Calculated properties

rev-vdW-DF2 predicts that Ru(dmpd)2 adsorbed on Ru(0001) precovered with 7.5 NH per nm² (1.59 nm² cell, dmpd: 2,4-dimethylpentadienyl) (remark: this method missed its lab check on clean surfaces; it binds differently on the clean surface) has a coverage-induced change in adsorption energy from the clean surface (positive if weaker) of 0.85 eV.
rev-vdW-DF2 gives MoOF$_{4}$ adsorbed on Mo(110) with an O precoverage of 8.0 nm⁻² (1.12 nm² surface supercell) (remark: this method missed its lab check on clean surfaces; the layer rearranges into a higher form than its reference, and a lower one may exist; it may split as it lands) a coverage-induced change in adsorption energy from the clean surface (positive if weaker) of 1.30 eV.
r2SCAN+rVV10//rev-vdW-DF2 gives Ir(EtCp)(cod) adsorbed on Ir(111) precovered with 3.7 NH per nm² (1.61 nm² cell, cod: 1,5-cyclooctadiene) (remark: the same calculation in rev-vdW-DF2 missed its lab check on clean surfaces; the search may have missed a lower arrangement of the layer; it binds differently on the clean surface) a coverage-induced change in adsorption energy from the clean surface (positive if weaker) of 0.26 eV.
rev-vdW-DF2 gives N$_{2}$ adsorbed on Rh(111) with an O precoverage of 9.9 nm⁻² (1.01 nm² surface supercell) (remark: this method missed its lab check on clean surfaces; the search may have missed a lower arrangement of the layer; it binds differently on the clean surface) a coverage-induced change in adsorption energy from the clean surface (positive if weaker) of 0.50 eV.